Calculated properties

At the r2SCAN level, interstitial silver diffusion in MoN (Pnma) (a > c > b) (remark: not checked against measurements; the perfect host can distort, which makes this less sure) shows a migration energy along [010] of 2.55 eV, an in-plane migration barrier, (001) plane of 2.90 eV, a migration energy for three-dimensional diffusion of 2.95 eV, a formation energy of the highest transition state for Ag migration, referenced to bulk Ag of 12.62 eV, a true interstitial energy above the ground-state configuration on a host lattice site of 1.79 eV and a migration barrier for purely interstitial diffusion, without occupying a host lattice site of 1.11 eV.